First-principles data

Crystal & Symmetry & System & Method & Volume per atom [A^3/atom] \\
\hline
Si2CGe & P-4m2 & - & DFT (r2SCAN) & 15.1 \\
ordered Zr$_{0.25}$Ti$_{0.75}$Si$_2$ & Amm2, #38 & - & DFT-PBEsol & 14.5 \\
ordered CsSn$_{0.5}$Ge$_{0.5}$Cl$_3$ & P4/m, #83 & - & DFT-PBEsol & 31.0 \\
Y2Se3 & Pnma & +1% biaxial strain in the (001) plane & rev-vdW-DF2 & 24.5 \\